First-principles data

| Crystal | Symmetry | System | Theory | Remark | Result |
|---|---|---|---|---|---|
| Ba₂SnZrO₆ | No. 123 | - | r2SCAN | - | minimum optical phonon frequency ω_min at the Γ point (imaginary modes negative) 89.57 cm⁻¹ |
| InBN2 | R3m | at 4 GPa | PBE | - | unit-cell edge length a 3.059 Å; c-axis length 15.56 Å; crystal density 6.070 g/cm3; ⟨dNN⟩ 1.703 Å; shortest In–neighbor distance in the first coordination shell 2.074 Å; maximum first-shell bond length around indium 2.125 Å |
| Ti₂GeO | No. 65 | - | RPBE | doubtful: it includes the strain energy of another functional's geometry | E_form -1.1 eV/atom |
| ordered TiSi₀.₇₅Ge₀.₂₅ | No. 10 | -1% isotropic strain within the (100) plane | PET-OMAD-S (machine-learned potential) | - | V/N 14 Å^3/atom |
| NbOsO₄ | No. 65 | - | r2SCAN | - | unit-cell edge length a 6.828 Å; length of lattice vector b 6.867 Å; crystal density 8.519 g/cm3; ⟨dNN⟩ 2.007 Å; shortest O–neighbor distance in the first coordination shell 2.005 Å; maximum first-shell bond length around oxygen 2.027 Å |
| ordered W₀.₅Mo₀.₅O₃ | - | sheet | LDA | doubtful | electron affinity 7.4 eV |
| MnCoAgGe | No. 216 | - | LDA | - | net magnetic moment μ 0.9 Bohr magnetons per atom |
| Co2AlGa | Fm-3m | - | r2SCAN | - | bulk modulus B 202 GPa |